Calculated properties

According to r²SCAN+rVV10, the fcc copper(100)/cubic praseodymium nitride (100) interface (remark: this method failed a lab check: work of separation) has a W_sep of 1.72 J/m².